We ran GGA-PBEsol on tetragonal Al4Fe5Cr [P4/mmm] (+1.5% uniaxial strain along [001]) (remark: doubtful) and found that its mean density of states in a window of roughly ±0.2 eV centred on EF is 1.017 states/eV per atom and its spin polarization P close to the Fermi level is -50.12 %.
We ran PET-OMAD-S (machine-learned potential) on monoclinic HfSc5N6 [C2/m] (-1% uniaxial strain along [100]) and found that its strain energy is 1.388 meV per atom and its stress along the uniaxial loading direction (positive for tension) is -4.014 GPa.
We ran HSE06+D3(BJ) on SbO2IF8 [P21/c] (at 6 GPa) (remark: without LO-TO splitting) and found that its ω_max(Γ) is 905 1/cm.
We ran CHGNet 0.3.0 (machine-learned potential) on tetragonal ordered Mg0.4Cd0.6Se [I-4m2] and found that its bulk modulus K is 48 GPa.